Calculated properties

| Crystal | Symmetry | System | Method | Calculated band gap [eV] |
|---|---|---|---|---|
| UCu2P2 | P-3m1 | - | HSE06 hybrid DFT | 0.00 |
| nickel silver manganese oxide (NiAg2Mn2O6) | R3, #146 | at 6 GPa | evGW@r²SCAN | 3.62 |